Calculated properties

HSE06+rVV10 on r2SCAN+rVV10 geometries predicts that a lone iridium (Ir) atom on free-standing pristine monolayer h-BN, lattice stretched 6% in both in-plane directions (remark: the same calculation in r2SCAN+rVV10 missed its lab check) has an E_ads at the most favorable site, referenced to the isolated atom, positive for binding of 1.46 eV and a ΔETS for atom permeation, referenced to the gas-phase atom of 0.70 eV.